formula; space group; method; result
BaSeWO₆; P3; LDA; "mean electronic dielectric constant ε_∞ 3.933; polarization-averaged long-wavelength refractive index 1.983; n_e − n_o -0.338"
SrAg₂Ga₂; I4/mmm; PBEsol; computed E_gap 0.0 eV